First-principles data

Compound, Space group, System, Method, Energy relative to the unstrained cell [meV/atom], "Uniaxial stress, positive in tension [GPa]"
HfTiO4, "Pmmm, #47", uniaxially strained by -2.4% along [100], CHGNet 0.3.0 (machine-learned potential), 6.823, -7.631